Ag2HgSnS4 (I-42m), -1% uniaxial strain along [001] by MACE-MPA-0 (machine-learned potential) (remark: without LO-TO splitting) -> highest phonon wavenumber at q = 0 (without LO–TO splitting) 298 1/cm